Task: estimate the r2SCAN with spin–orbit coupling result for holes in CaZnS2O8 (space group C2/m).
Answer: Seebeck coefficient at 900 K and a carrier concentration of 1e+18 cm⁻³ 844 μV K⁻¹, Seebeck coefficient at 900 K and a carrier concentration of 1e+19 cm⁻³ 646 μV K⁻¹, Seebeck coefficient at 900 K and a carrier concentration of 1e+20 cm⁻³ 448 μV K⁻¹ and Seebeck coefficient at 900 K and a carrier concentration of 1e+21 cm⁻³ 257 μV K⁻¹

Q: What does r2SCAN with spin–orbit coupling give for holes in TeF4 (space group P212121)?
A: The Seebeck coefficient at 900 K and a carrier concentration of 1e+18 cm⁻³ is 786 μV K⁻¹, the Seebeck coefficient at 900 K and a carrier concentration of 1e+19 cm⁻³ is 588 μV K⁻¹, the Seebeck coefficient at 900 K and a carrier concentration of 1e+20 cm⁻³ is 390 μV K⁻¹ and the Seebeck coefficient at 900 K and a carrier concentration of 1e+21 cm⁻³ is 195 μV K⁻¹.

Task: estimate the r2SCAN with spin–orbit coupling result for holes in CaBa3Ge2O8 (space group P-3m1) (remark: The holes are so heavy that they may hop rather than move in bands, which the calculation assumes).
Answer: Seebeck coefficient at 900 K and a carrier concentration of 1e+18 cm⁻³ 917 μV K⁻¹, Seebeck coefficient at 900 K and a carrier concentration of 1e+19 cm⁻³ 719 μV K⁻¹, Seebeck coefficient at 900 K and a carrier concentration of 1e+20 cm⁻³ 521 μV K⁻¹ and Seebeck coefficient at 900 K and a carrier concentration of 1e+21 cm⁻³ 325 μV K⁻¹

Q: What does HSE06 with spin–orbit coupling give for holes in CuTe2Br (space group P2_1/c)?
A: The Seebeck coefficient at 900 K and a carrier concentration of 1e+18 cm⁻³ is 692 μV K⁻¹, the Seebeck coefficient at 900 K and a carrier concentration of 1e+19 cm⁻³ is 552 μV K⁻¹, the Seebeck coefficient at 900 K and a carrier concentration of 1e+20 cm⁻³ is 356 μV K⁻¹ and the Seebeck coefficient at 900 K and a carrier concentration of 1e+21 cm⁻³ is 165 μV K⁻¹.

Task: estimate the HSE06 with spin–orbit coupling result for holes in SrSnSeS (space group Pmm2).
Answer: Seebeck coefficient at 900 K and a carrier concentration of 1e+18 cm⁻³ 252 μV K⁻¹, Seebeck coefficient at 900 K and a carrier concentration of 1e+19 cm⁻³ 306 μV K⁻¹ and Seebeck coefficient at 900 K and a carrier concentration of 1e+20 cm⁻³ 163 μV K⁻¹

Q: What does r2SCAN with spin–orbit coupling give for electrons as charge carriers in beta-silver bismuth selenide (remark: The undoped crystal's own electrons and holes change the coefficient by 10 μV/K or more up to 10¹⁸ per cm³ at 300 K, up to 10¹⁹ at 600 K and up to 10²⁰ at 900 K, and the second set's often at heavier doping and lower temperature too. Those values, of which some even have their sign reversed, hang on the gap, and on giving electrons and holes the same relaxation time. r2SCAN usually makes a gap too narrow. HSE06 gives these bands a gap of 0.38 eV)?
A: The Seebeck coefficient at 900 K and a carrier concentration of 1e+18 cm⁻³ is 115 μV K⁻¹, the Seebeck coefficient at 900 K and a carrier concentration of 1e+19 cm⁻³ is 74 μV K⁻¹, the Seebeck coefficient at 900 K and a carrier concentration of 1e+20 cm⁻³ is -147 μV K⁻¹ and the Seebeck coefficient at 900 K and a carrier concentration of 1e+21 cm⁻³ is -115 μV K⁻¹.

Task: estimate the HSE06 with spin–orbit coupling result for electrons in CsAg3S2 (space group C2/m).
Answer: Seebeck coefficient at 900 K and a carrier concentration of 1e+18 cm⁻³ -483 μV K⁻¹, Seebeck coefficient at 900 K and a carrier concentration of 1e+19 cm⁻³ -289 μV K⁻¹ and Seebeck coefficient at 900 K and a carrier concentration of 1e+20 cm⁻³ -122 μV K⁻¹

Q: What does HSE06 with spin–orbit coupling give for electrons as charge carriers in stannite ZnCu2GeTe4?
A: The Seebeck coefficient at 900 K and a carrier concentration of 1e+18 cm⁻³ is -59 μV K⁻¹, the Seebeck coefficient at 900 K and a carrier concentration of 1e+19 cm⁻³ is -142 μV K⁻¹ and the Seebeck coefficient at 900 K and a carrier concentration of 1e+20 cm⁻³ is -147 μV K⁻¹.

Task: estimate the r2SCAN with spin–orbit coupling result for electrons in Ga2SeS2 (space group Imm2).
Answer: Seebeck coefficient at 900 K and a carrier concentration of 1e+18 cm⁻³ -508 μV K⁻¹, Seebeck coefficient at 900 K and a carrier concentration of 1e+19 cm⁻³ -319 μV K⁻¹ and Seebeck coefficient at 900 K and a carrier concentration of 1e+20 cm⁻³ -178 μV K⁻¹

Q: What does r2SCAN with spin–orbit coupling give for electrons as charge carriers in Bi2CaO4 (space group C2/c)?
A: The Seebeck coefficient at 900 K and a carrier concentration of 1e+18 cm⁻³ is -698 μV K⁻¹, the Seebeck coefficient at 900 K and a carrier concentration of 1e+19 cm⁻³ is -499 μV K⁻¹, the Seebeck coefficient at 900 K and a carrier concentration of 1e+20 cm⁻³ is -302 μV K⁻¹ and the Seebeck coefficient at 900 K and a carrier concentration of 1e+21 cm⁻³ is -105 μV K⁻¹.

Task: estimate the HSE06 with spin–orbit coupling result for electrons as charge carriers in CrCa3N4 (space group Pnma).
Answer: Seebeck coefficient at 900 K and a carrier concentration of 1e+18 cm⁻³ -714 μV K⁻¹, Seebeck coefficient at 900 K and a carrier concentration of 1e+19 cm⁻³ -516 μV K⁻¹, Seebeck coefficient at 900 K and a carrier concentration of 1e+20 cm⁻³ -320 μV K⁻¹ and Seebeck coefficient at 900 K and a carrier concentration of 1e+21 cm⁻³ -139 μV K⁻¹

Q: What does r2SCAN with spin–orbit coupling give for electrons as charge carriers in Y4C7 (space group P2_1/c) (remark: The undoped crystal's own electrons and holes change the coefficient by 10 μV/K or more up to 10¹⁹ per cm³ at 300 K, up to 10¹⁹ at 600 K and up to 10²⁰ at 900 K, and the second set's often at heavier doping and lower temperature too. Those values hang on the gap, and on giving electrons and holes the same relaxation time. r2SCAN usually makes a gap too narrow. HSE06 gives these bands a gap of 0.33 eV)?
A: The Seebeck coefficient at 900 K and a carrier concentration of 1e+18 cm⁻³ is -48 μV K⁻¹, the Seebeck coefficient at 900 K and a carrier concentration of 1e+19 cm⁻³ is -65 μV K⁻¹ and the Seebeck coefficient at 900 K and a carrier concentration of 1e+20 cm⁻³ is -128 μV K⁻¹.

Task: estimate the r2SCAN with spin–orbit coupling result for electrons as charge carriers in PdBa2O3 (space group Immm) (remark: The undoped crystal's own electrons and holes change the coefficient by 10 μV/K or more up to 10¹⁸ per cm³ at 300 K, up to 10¹⁹ at 600 K and up to 10²⁰ at 900 K, and the second set's often at heavier doping and lower temperature too. Those values hang on the gap, and on giving electrons and holes the same relaxation time. r2SCAN usually makes a gap too narrow. HSE06 gives these bands a gap of 1.70 eV).
Answer: Seebeck coefficient at 900 K and a carrier concentration of 1e+18 cm⁻³ -201 μV K⁻¹, Seebeck coefficient at 900 K and a carrier concentration of 1e+19 cm⁻³ -211 μV K⁻¹, Seebeck coefficient at 900 K and a carrier concentration of 1e+20 cm⁻³ -242 μV K⁻¹ and Seebeck coefficient at 900 K and a carrier concentration of 1e+21 cm⁻³ -113 μV K⁻¹

Q: What does HSE06 with spin–orbit coupling give for holes in Sr8P5F (space group I-4)?
A: The Seebeck coefficient at 900 K and a carrier concentration of 1e+18 cm⁻³ is 683 μV K⁻¹, the Seebeck coefficient at 900 K and a carrier concentration of 1e+19 cm⁻³ is 485 μV K⁻¹, the Seebeck coefficient at 900 K and a carrier concentration of 1e+20 cm⁻³ is 289 μV K⁻¹ and the Seebeck coefficient at 900 K and a carrier concentration of 1e+21 cm⁻³ is 110 μV K⁻¹.

Q: What does HSE06 with spin–orbit coupling give for holes in Pb2O2HI (space group C2/m)?
A: The Seebeck coefficient at 900 K and a carrier concentration of 1e+18 cm⁻³ is 747 μV K⁻¹, the Seebeck coefficient at 900 K and a carrier concentration of 1e+19 cm⁻³ is 549 μV K⁻¹, the Seebeck coefficient at 900 K and a carrier concentration of 1e+20 cm⁻³ is 351 μV K⁻¹ and the Seebeck coefficient at 900 K and a carrier concentration of 1e+21 cm⁻³ is 158 μV K⁻¹.

Task: estimate the r2SCAN with spin–orbit coupling result for electrons in Ba2YO3F (space group P4/nmm).
Answer: Seebeck coefficient at 900 K and a carrier concentration of 1e+18 cm⁻³ -588 μV K⁻¹, Seebeck coefficient at 900 K and a carrier concentration of 1e+19 cm⁻³ -390 μV K⁻¹ and Seebeck coefficient at 900 K and a carrier concentration of 1e+20 cm⁻³ -195 μV K⁻¹

Q: What does HSE06 with spin–orbit coupling give for electrons as charge carriers in MgNaAs (space group P4/nmm)?
A: The Seebeck coefficient at 900 K and a carrier concentration of 1e+18 cm⁻³ is -414 μV K⁻¹, the Seebeck coefficient at 900 K and a carrier concentration of 1e+19 cm⁻³ is -228 μV K⁻¹ and the Seebeck coefficient at 900 K and a carrier concentration of 1e+20 cm⁻³ is -121 μV K⁻¹.

Task: estimate the r2SCAN with spin–orbit coupling result for electrons in Bi2MoO6 (space group Cmce) (remark: The undoped crystal's own electrons and holes change the coefficient by 10 μV/K or more up to 10¹⁹ per cm³ at 600 K and up to 10¹⁹ at 900 K, and the second set's often at heavier doping and lower temperature too. Those values hang on the gap, and on giving electrons and holes the same relaxation time. r2SCAN usually makes a gap too narrow. HSE06 gives these bands a gap of 1.02 eV).
Answer: Seebeck coefficient at 900 K and a carrier concentration of 1e+18 cm⁻³ -207 μV K⁻¹, Seebeck coefficient at 900 K and a carrier concentration of 1e+19 cm⁻³ -222 μV K⁻¹ and Seebeck coefficient at 900 K and a carrier concentration of 1e+20 cm⁻³ -167 μV K⁻¹

Q: What does r2SCAN with spin–orbit coupling give for holes in GaSrSbO5 (space group C2/c)?
A: The Seebeck coefficient at 900 K and a carrier concentration of 1e+18 cm⁻³ is 799 μV K⁻¹, the Seebeck coefficient at 900 K and a carrier concentration of 1e+19 cm⁻³ is 600 μV K⁻¹, the Seebeck coefficient at 900 K and a carrier concentration of 1e+20 cm⁻³ is 402 μV K⁻¹ and the Seebeck coefficient at 900 K and a carrier concentration of 1e+21 cm⁻³ is 202 μV K⁻¹.

Q: What does HSE06 with spin–orbit coupling give for electrons as charge carriers in SnGaAgTe4 (space group I-4)?
A: The Seebeck coefficient at 900 K and a carrier concentration of 1e+18 cm⁻³ is -561 μV K⁻¹, the Seebeck coefficient at 900 K and a carrier concentration of 1e+19 cm⁻³ is -382 μV K⁻¹, the Seebeck coefficient at 900 K and a carrier concentration of 1e+20 cm⁻³ is -213 μV K⁻¹ and the Seebeck coefficient at 900 K and a carrier concentration of 1e+21 cm⁻³ is -98 μV K⁻¹.

Q: What does HSE06 with spin–orbit coupling give for electrons as charge carriers in AlLu3O6 (space group R-3)?
A: The Seebeck coefficient at 900 K and a carrier concentration of 1e+18 cm⁻³ is -521 μV K⁻¹, the Seebeck coefficient at 900 K and a carrier concentration of 1e+19 cm⁻³ is -325 μV K⁻¹ and the Seebeck coefficient at 900 K and a carrier concentration of 1e+20 cm⁻³ is -147 μV K⁻¹.

Task: estimate the r2SCAN with spin–orbit coupling result for holes in ordered In0.25Al0.75Te (space group P6_3mc) (remark: The undoped crystal's own electrons and holes change the coefficient by 10 μV/K or more up to 10¹⁸ per cm³ at 900 K, and the second set's often at heavier doping and lower temperature too. Those values hang on the gap, and on giving electrons and holes the same relaxation time. r2SCAN usually makes a gap too narrow. HSE06 gives these bands a gap of 1.27 eV).
Answer: Seebeck coefficient at 900 K and a carrier concentration of 1e+18 cm⁻³ 491 μV K⁻¹, Seebeck coefficient at 900 K and a carrier concentration of 1e+19 cm⁻³ 345 μV K⁻¹, Seebeck coefficient at 900 K and a carrier concentration of 1e+20 cm⁻³ 163 μV K⁻¹ and Seebeck coefficient at 900 K and a carrier concentration of 1e+21 cm⁻³ 46 μV K⁻¹

Q: What does r2SCAN with spin–orbit coupling give for holes in K2Pb2O3 (space group I213)?
A: The Seebeck coefficient at 900 K and a carrier concentration of 1e+18 cm⁻³ is 503 μV K⁻¹, the Seebeck coefficient at 900 K and a carrier concentration of 1e+19 cm⁻³ is 308 μV K⁻¹ and the Seebeck coefficient at 900 K and a carrier concentration of 1e+20 cm⁻³ is 139 μV K⁻¹.

Task: estimate the HSE06 with spin–orbit coupling result for electrons as charge carriers in ordered Hg0.5Cd0.5S (space group R3m).
Answer: Seebeck coefficient at 900 K and a carrier concentration of 1e+18 cm⁻³ -364 μV K⁻¹, Seebeck coefficient at 900 K and a carrier concentration of 1e+19 cm⁻³ -182 μV K⁻¹ and Seebeck coefficient at 900 K and a carrier concentration of 1e+20 cm⁻³ -65 μV K⁻¹